r²SCAN run on La2GaAl7 [P4mm] finished: per-atom electron population of the occupied Ga(4p) states = 2.3, occupied Ga 4p band centre relative to E_F = -3.32 eV, per-atom electron population of the occupied Al(3p) states = 2.1, occupied Al 3p band centre relative to E_F = -3.53 eV
r²SCAN run on tetragonal Sc3TaIr4 [I4/mmm, tetragonal] finished: D(E_F) = 0.59 per eV per atom
r²SCAN run on orthorhombic ScAu2In2 [Pmmn, orthorhombic] finished: imaginary part of the interband dielectric function at 0.5 eV = 56, imaginary part of the interband dielectric function at 0.75 eV = 28, imaginary part of the interband dielectric function at 1 eV = 25, imaginary part of the interband dielectric function at 1.25 eV = 28, imaginary part of the interband dielectric function at 1.5 eV = 28, imaginary part of the interband dielectric function at 2 eV = 30
HSE run on rhombohedral CsBiS2 [R-3m, rhombohedral] finished: calculated lowest direct bandgap = 2.37 eV, calculated band gap including spin-orbit coupling = 1.41 eV, calculated smallest direct gap including spin–orbit coupling (SOC) = 1.81 eV [expt.: CsBiS2 (β, CsSbS2 type, P21/c): band gap = 1.43 eV; CsBiS2 (γ): band gap = 1.1 eV]
r²SCAN run on tetragonal Co6Zn2CN [P4/mmm, tetragonal] finished: net spin moment = 0.65 μB per atom
r²SCAN run on hexagonal Hf4GaAlC2 [P-6m2, hexagonal] finished: imaginary part of the interband dielectric function at 3 eV = 14, imaginary part of the interband dielectric function at 5 eV = 8.6
r²SCAN run on triclinic LiCdF4 [P-1, triclinic] finished: hull distance = 93 meV/atom, cohesive energy (E_coh) = 3.25 eV atom⁻¹, ρ = 4.56 g cm⁻³
r²SCAN run on hexagonal PrPt4B [P6/mmm, hexagonal] finished: absorption cross section per particle volume (C_abs/V) for a small sphere immersed in water, 400 to 700 nm = 14 μm²/μm³, absorption cross section per particle volume (C_abs/V) for a small sphere immersed in water, 700 to 1350 nm = 3.9 μm²/μm³